Computed values

formula  symmetry  system  method  remark  theoretical narrowing of the energy gap E<sub>g</sub> [eV]  ΔE<sub>VBM</sub> (E<sub>VBM</sub> minus that of the perfect crystal) [eV]  conduction band offset relative to the perfect crystal (positive upward) [eV]
cubic zinc selenide ZnSe  F-43m  (110) APB, laterally shifted from the ideal geometry, under 2% biaxial tension in the fault plane, 30 Å between periodic faults  TASK on r2SCAN geometries  not checked against measurements  1.417  0.804  -0.613
hexagonal gallium nitride GaN  P6<sub>3</sub>mc  intrinsic I<sub>2</sub> fault on the (0001) plane, 3% out-of-plane tensile strain, with work against the resulting constant stress counted in the energy, periodic array with 48 Å spacing  TASK on r2SCAN geometries  not checked against measurements  0.054  0.026  -0.029
hexagonal cadmium sulfide CdS  P6<sub>3</sub>mc  inversion boundary (IDB* model) with (10-10) boundary plane, compressed by 3% perpendicular to the plane, with the work term for that constant stress included, periodic images 28 Å apart  HSE06 on r2SCAN geometries  not checked against measurements; a shift away from the gap comes only from the repetition  -0.022  0.000  0.022
cubic cadmium telluride CdTe  F-43m  (111) ISF, biaxially compressed by 2% in the plane, recurring with a period of 42 Å  TASK on r2SCAN geometries  not checked against measurements; a shift away from the gap comes only from the repetition  -0.005  0.003  0.008
hexagonal indium phosphide InP  P6<sub>3</sub>mc  cubic stacking inclusion, four layers thick, on (0001), both interfaces combined, period 55 Å  r²SCAN  not checked against measurements; a shift away from the gap comes only from the repetition  0.027  -0.005  -0.032
cubic BAs  F-43m  (111) ESF, periodic images 53 Å apart  r²SCAN  not checked against measurements; a shift away from the gap comes only from the repetition  0.005  0.037  0.032
cubic zinc telluride ZnTe  F-43m  coherent twin boundary with (111) as the twin plane, rotation twin, 3% compression along the plane normal, enthalpy at that constant normal stress, repeat distance 34 Å  r²SCAN  not checked against measurements; a shift away from the gap comes only from the repetition  -0.015  -0.008  0.007
cubic zinc sulfide ZnS  F-43m  (111) ISF, 2% biaxial tensile strain in the plane, periodic repeat of 52 Å  TASK on r2SCAN geometries  not checked against measurements; a shift away from the gap comes only from the repetition  -0.017  -0.006  0.012
SiC  P63mc  double Shockley stacking fault (6,2) on (0001), 4H polytype, Zhdanov numbers counted towards the Si face, under 2% compressive biaxial strain in the plane, repeated every 51 Å  TASK on r2SCAN geometries  not checked against measurements  0.677  0.039  -0.638
hexagonal beryllium oxide BeO  P6<sub>3</sub>mc  inversion boundary (IDB* model) with (10-10) boundary plane, compressed by 3% perpendicular to the plane, with the work term for that constant stress included, periodic images 30 Å apart  r²SCAN  not checked against measurements; a shift away from the gap comes only from the repetition  0.001  -0.006  -0.006
AlN  P63mc  I2 stacking fault on (0001), repeated every 50 Å  r²SCAN  not checked against measurements  0.471  0.055  -0.416
Ge  P63/mmc  inclusion of four cubically stacked layers on (0001), both faces together, repeated every 59 Å  TASK on r2SCAN geometries  not checked against measurements; a shift away from the gap comes only from the repetition  -0.031  -0.023  0.008